Simulation summary

Task: estimate the r2SCAN+rVV10 result for the reaction O-H* + WF6 → O-WF5* + HF at a full inhibitor layer of acetic acid (bound by AcOH + OH* → C2H3O2* + H2O; 5.4 per nm²) on amorphous Al₂O₃ with 7.2×10¹⁴ OH/cm² (1.11 nm² cell) (remark: an unconfirmed saddle; one patch of a glass that a learned potential made; the reference layer relaxed to a lower form; the slab has a lower form).
Answer: reacting H–F bond distance at the saddle point 1.10 angstrom, reacting W–O bond distance at the saddle point 1.92 angstrom, reacting O–H bond distance at the saddle point 1.31 angstrom and reacting W–F bond distance at the saddle point 2.16 angstrom

Task: estimate the scalar-relativistic LDA result for an isolated pair of neutral S and La atoms (lowest electronic state found, relative to the separate atoms) (remark: not checked against measurements).
Answer: energy relative to the separated atoms at R = 1.2 Å 68.53 eV, energy relative to the separated atoms at R = 1.3 Å 43.96 eV, energy relative to the separated atoms at R = 1.4 Å 27.13 eV, energy relative to the separated atoms at R = 1.5 Å 15.60 eV, energy relative to the separated atoms at R = 1.6 Å 7.652 eV and energy relative to the separated atoms at R = 1.8 Å -1.454 eV

Q: What does PBE0-D3(BJ)/SMD//B3LYP-D4 give for the aqueous cleavage of the Si-O bond of Si(CH3)3-OSi(OH)3 (a cluster model of a silylated oxide or low-k film) by HF with HCl (3 further explicit waters, etchant at 1 mol/L, its parts already together, direct path with no adduct) (remark: this method missed its lab check)?
A: The Gibbs energy change ΔG for forming the prereaction complex from the separated reactants at 25 °C is 9.2 kJ mol⁻¹, the ΔG(25 °C) for separated reactants → TS (Si–O cleavage with Si–F formation and 2 H transfers) is 98.1 kJ mol⁻¹ and the Gibbs energy ΔG of the post-reactive complex relative to the reactants at infinite separation (25 °C) is 9.6 kJ mol⁻¹.

Q: What does HSE06 on r2SCAN geometries give for an O atom (bonded to 3 In and 1 Ga; 2.35 Å from the defect) at an O vacancy (charge +2; the missing O was bonded to 1 In and 2 Ga; nearest metals Ga at 1.9 Å, Ga at 2.2 Å, In at 2.7 Å, Ga at 3.2 Å and Zn at 3.5 Å) in low-density amorphous InGaZnO₄ (5.24 g/cm³) (remark: such values missed their lab check; a learned potential made the glass)?
A: The oxygen-17 quadrupolar coupling C_Q is 3.55 MHz.

Q: What does ωB97M-V//ωB97X-D3(BJ) give for SiF₄ + Zn(C₂H₅)₂ → SiF₃CH₂CH₃ + Zn(C₂H₅)F (gas-phase ligand exchange)?
A: The Eckart tunnelling factor κ at 100 °C for the highest TS is 1, the Eckart tunnelling factor κ at 200 °C for the highest TS is 1, the Eckart tunnelling factor κ at 300 °C for the highest TS is 1 and the Eckart tunnelling factor κ at 400 °C for the highest TS is 1.

Q: What does r2SCAN with semicore states give for an O atom (bonded to 2 In and 1 Ga at 1.90 to 2.20 Å) in amorphous In-Ga-Zn-O (In:Ga:Zn = 3:1:2) (defect-free, quenched sample 6) (remark: such values missed their lab check; a learned potential made the glass)?
A: The oxygen-17 quadrupolar coupling C_Q is -4.21 MHz.

Task: estimate the rev-vdW-DF2 result for the reaction CH2CHC(O)CHCHCCH* → CHCHC(O)CHCHCCH* + H* on Mo(110) (remark: not checked against measurements).
Answer: reaction energy relative to isolated adsorbed species, without coadsorbate interactions -0.63 eV

Task: estimate the RPBE result for epsilon-Au₃In (with the a axis shorter than b) (remark: not checked against measurements).
Answer: spin-summed Fermi surface area 31.7 Å⁻², average Fermi velocity 12.5 ×10⁵ m/s and Fermi-level DOS per atom 0.319 states/(eV atom)

Q: What does r2SCAN+rVV10 give for wz-AlN:Zn,Si with 8.33% Zn and 8.33% Si as percentages of all cation sites ((0001) film at -2% biaxial strain, one quasi-random Al40Zn4Si4N48 cell, lowest unconstrained path found for polarization reversal in 48 formula units)?
A: The volume per cation site at the transition state is 20.55 Å³, the c/a (TS) is 1.692 and the computed electronic band gap (at the transition state) is 3.68 eV.

Q: What does HSE06 give for substitutional NH on the Te site in a freestanding 2H-MoTe₂ monolayer (remark: such sites, shapes and spins missed their lab check)?
A: The μ_spin, net, at charge 0 is 0.0 μ_B.

Task: estimate the r2SCAN (VASP) result for one C atom in place of Si at a (4,4) stacking fault (quadruple Shockley type) on the (0001) plane of SiC in P6₃mc, No. 186 (4H polytype, Zhdanov numbers counted towards the Si face, charge 0).
Answer: Bader charge of C at the site nearest the fault plane 0.1 e, minimum C–C separation at the site nearest the fault 1.679 angstrom, off-site shift Δr(C) at the site closest to the fault 0.01 angstrom, net atomic charge of C from Bader analysis, far from the fault 0.1 e, minimum C–C separation far from the fault plane 1.677 angstrom and off-center displacement of C far from the fault 0.01 angstrom

Task: estimate the RPBE//rev-vdW-DF2 result for side-chain bond scission in cyclo[C(C(CH₂)(CH₃))CHCHC(CH₃)CHCH]* to form cyclo[C(C(CH)(CH₃))CHCHC(CH₃)CHCH]* and H* on Ru(0001).
Answer: activation barrier relative to the adsorbed reactant 0.46 eV and ETS relative to the gas-phase reactant -0.67 eV

Q: What does r2SCAN+rVV10 give for the etch step (*Ge)3GeCl + MeOH(g) → (*Ge)3Ge(OCH3) + HCl(g) (MeOH replacing Cl) on Cl-terminated Ge(111) (one Cl per surface Ge atom) (1.25 nm² cell) (remark: not checked against measurements)?
A: The binding energy of the reactant to the surface (negative if bound) is -0.22 eV, the energy of the separated products relative to the separated reactants is 0.43 eV, the energy change on forming the adsorbed products from the separated reactants is 0.23 eV and the desorption energy of the gas-phase product is 0.20 eV.

Task: estimate the transition-state theory with Eckart tunneling on PW6B95-D3(BJ)//ωB97X-D3(BJ) result for the gas-phase reaction Ru(C2H5)Cp(CO) + Si(OH)2(OSiH3)2 → RuH(OSi(OH)(OSiH3)2)(C2H5)Cp(CO) (second reactant: a molecular model of a geminal silanol; surface modeled: silica) (remark: not checked against measurements).
Answer: common logarithm of the high-pressure limiting rate coefficient in cm³ molecule⁻¹ s⁻¹ at 100 °C -26.6, common logarithm of the high-pressure limiting rate coefficient in cm³ molecule⁻¹ s⁻¹ at 200 °C -24.6, common logarithm of the high-pressure limiting rate coefficient in cm³ molecule⁻¹ s⁻¹ at 300 °C -23.3 and common logarithm of the high-pressure limiting rate coefficient in cm³ molecule⁻¹ s⁻¹ at 400 °C -22.4

Task: estimate the LDA on r2SCAN+rVV10 geometries result for a free-standing (201) slab of antipolar orthorhombic (Pbca) HfO₂ with 5 cation layers (indexed on a 10.0 × 5.2 × 5.0 Å cell, bare) (remark: not checked against measurements).
Answer: energy of the uncleaved crystal above the bulk monoclinic phase (space group P21/c) 28.9 meV per cation

Task: estimate the r2SCAN on HSE06 geometries result for a Sb_Zr center in monoclinic ZrO₂ (charge 0, spin 1/2, about C1 symmetry, nucleus: O with 3 Zr at 2.11 to 2.22 Å, 2.55 Å from the atom with the most spin) (remark: this charge is never the stable one).
Answer: spin-up minus spin-down electron count in the atom's Voronoi cell 0.045 electrons

Q: What does HSE06 give for interstitial O₂ in an amorphous In–Ga–Zn oxide with atomic ratio In:Ga:Zn = 2:1:1 (at a site beside a void where it rests at charge 0 as a triplet O2 molecule, with O bonded to In at 2.54 Å, In at 2.57 Å, and O bonded to no metal) (remark: a learned potential made the glass; not checked against measurements, and a related check on crystals missed; one site in one model; includes a lasting rearrangement of the glass)?
A: The transition level ε(0/2−) measured down from the CBM is 0.83 eV and the transition level ε(−/2−) measured down from the CBM is 0.72 eV.

Q: What does r2SCAN+rVV10 give for the Sc_Ti defect at a head-to-tail 90° (101) domain wall in tetragonal PbTiO₃ (charge -1, defect at (0.5, 0.5, 0.5) of the non-polar parent's cell, one defect per 89 Å² of wall) (remark: not checked against measurements; a lower bound)?
A: The activation energy for motion of an equal area of pristine domain wall is 0.043 eV.

Task: estimate the ωB97M-V/SMD//B3LYP-D4 with 12 explicit outer waters result for [V(OH)(H₂O)₅]2+ in water (octahedral, triplet).
Answer: average net IAO charge on all outer waters combined 0.67 e

Task: estimate the PBEsol on rescaled r2SCAN geometries (VASP) result for interstitial F atom at an intrinsic stacking fault (ISF) on (111) in Ag in Fm3̄m, No. 225 (remark: not checked against measurements).
Answer: ΔE_seg, most favourable site in the fault, negative values favouring segregation -0.160 eV

Q: What does r2SCAN+rVV10 give for the band of the skeletal bend at C bonded to three C and N (mixed with the skeletal bend at Mo bonded to three N and O; rock of CH3 bonded to C; the 2nd highest in wavenumber of 3 such; one mode per cell) at the reacting site after the step O-H* + Mo(NtBu)2(NMe2)2 → O-Mo(NtBu)2(NMe2)* + HNMe2 on SiO₂(101) (α-cristobalite, 4.9 single silanols/nm²) (1.6 nm² cell) (remark: not checked against measurements; the product may have lower forms)?
A: The absolute IR intensity A per cell (E-field perpendicular to the surface) is 0.7 km/mol.

Task: estimate the ωB97M-V/C-PCM//B3LYP-D4 with no outer waters and a literature proton hydration energy result for the acid dissociation [TaCl(OH)₄(H₂O)] ⇌ [TaOCl(OH)₃(H₂O)]⁻ + H⁺ in water (remark: the same calculation in ωB97M-V/SMD missed its lab check).
Answer: pKa (25 °C) 3.0

Task: estimate the HSE06 on r2SCAN+rVV10 geometries result for the polar Pca2₁ phase of HfO₂ with 6.25 cat.% Gd and 6.25 cat.% Nb (stress-free, one quasi-random Hf28Gd2Nb2O64 cell, uniform polarization reversal through the tetragonal structure) (remark: 4f levels left out).
Answer: computed electronic band gap (at the transition state) 4.79 eV

Q: What does r2SCAN give for S_Si–Oᵢ in Si (charge +2, Cs symmetry)?
A: The mean O–Si distance over 2 neighbors of the defect O atom in a 64-site cell with one k-point is 1.617 angstrom and the total magnetic moment (spin contribution) is 0 μ_B.